Computed values

amorphous InGaZnO4 of low density (5.53 g/cm³), O atom (bonded to 1 Ga and 2 Zn; 3.58 Å from the defect) at interstitial H (charge +1; as a hydroxyl; nearest metals Zn at 2.5 Å, Zn at 2.5 Å, In at 2.8 Å, Zn at 3.4 Å and In at 3.5 Å) / r²SCAN (remark: not checked against measurements; a learned potential made the glass; without the cell's charged background, about 0.2 eV higher per unit of positive charge; with the core hole its sign may differ) / initial-state ΔBE(O 1s) vs. the O mean in the defect-free film 0.33 eV / initial-state O 1s core-level binding energy shift relative to the same atom in the defect-free structure 0.24 eV